Simulation summary

crystal	symmetry	system	method	remark	result
Bi$_2$Ni	Pa$\bar{3}$	substitutional Sb impurity at the Bi site, on 1 of 16 sublattice sites	HSE	-	DOS near E$_F$ (about ±0.4 eV) 0.365 states/eV per atom
AgMo$_7$	C2/m	substitutional Zn impurity at the Ag site, on 1 of 4 sublattice sites	GGA-PBEsol	-	DOS near E$_F$ (about ±0.4 eV) 0.715 states/eV per atom
A15 GeV$_3$	-	-	PBEsol+DMFT	-	maximum long-time d-shell magnetic moment in the paramagnetic phase 0.305 μB; max. instantaneous d moment 1.886 μB
B$_4$YZr	P6/mmm	-	r²SCAN	-	DOS near E$_F$ (about ±0.2 eV) 0.223 states/eV per atom
RuOsTe4	P2/m	(110) surface, 6.4 Å film	SG4	doubtful: it includes the strain energy of another functional's geometry	surface energy σ 0.84 J m-2
Ru$_4$V$_3$Zn	R$\bar{3}$m	-	PET-OMat-S (machine-learned potential)	-	C$_{44}$ 89.33 GPa; Voigt-Reuss-Hill Poisson ratio ν$_{VRH}$ 0.310; isotropic aggregate V$_P$ 6.112 km s⁻¹; speed of sound (shear waves, polycrystal) 3.209 km s⁻¹; θ$_D$ from the mean sound velocity 448.0 K
Ca$_2$CdO$_3$(001)	Immm	t$_{film}$ = 5.0 Å	r²SCAN	-	computed minimum direct band gap 1.136 eV
NaCl-type sodium hydride(001)	-	t$_{film}$ = 9.6 Å	HSE06@PBE	-	EA 0.87 eV
Ca$_4$GeS$_5$	-	(100)-cut slab, thickness ≈ 9 Å, indices referred to the ordered cell, Pb substituted for the outermost Ca	r²SCAN	-	EA 2.53 eV
AlIn$_5$P$_4$Sb$_2$	Cm	-	r²SCAN	-	cell parameter a 22.26 Å; lattice constant b 4.285 Å; cell length c 7.404 Å; theoretical density 4.828 g/cm^3; ⟨d$_{NN}$⟩ 2.546 Å; ∠(a, c) of the conventional cell 109.3 deg
BPSe$_4$(100)	I$\bar{4}$	t$_{film}$ = 5.6 Å	r²SCAN	-	computed minimum direct band gap 1.779 eV
FeGeOS(010)	P2$_1$2$_1$2$_1$	t$_{film}$ = 7.2 Å	PBEsol+DMFT	-	computed VBM–CBM gap 0.00 eV